interstitial H in amorphous InGaZnO4 of low density (4.75 g/cm³) by HISS (remark: a learned potential made the glass; not checked against measurements; in r2SCAN it would probably ionise first at some sites) -> SD over sites of the lowest one-hop barrier, H moving among the metal atoms, q = -1 0.38 eV